At the HSE06 level, Ca3IrO6 [P2_1/c, monoclinic] shows a calculated electronic band gap of 1.83 eV.
According to r2SCAN, YCu2GaAl [P4/nmm] has a CIE 1976 lightness of 75, a CIELAB red-green coordinate a* of 15, a CIELAB b* (+ yellow, − blue) of 3 and a CIELAB chroma C* of 16.
At the r2SCAN level, V3Cr3C [Fd-3m, cubic] shows a V–C nearest-neighbor distance of 2.04 Å and a NN Cr–Cr separation of 2.35 Å.
According to r2SCAN, CoNi2AuAl4 [R-3m, rhombohedral] has a magnitude of ms(Co) with SOC of 0.97 μB and a magnitude of ms(Ni) with SOC of 0.23 μB.
At the r2SCAN+U level, Sr2CrPuO6 [P-1, triclinic] shows an E above hull of 28 meV per atom and a density ρ of 7.06 g/cm3.
According to r2SCAN, Y4Ru3In [P4/mmm, tetragonal] has an electronic density of states at the Fermi level N(EF) of 0.54 per eV per atom.
According to r2SCAN, ZrNbFe2 [Fm-3m] has a CIE 1976 lightness of 81, a CIELAB red-green coordinate a* of 0.00, a CIELAB b* (+ yellow, − blue) of 0.00 and a CIELAB chroma C* of 0.00.
According to HSE06, SrCa3Mn2O8 [P4mm, tetragonal] has a maximum magnitude of the atomic-sphere moment μ(Mn) of 2.53 μB.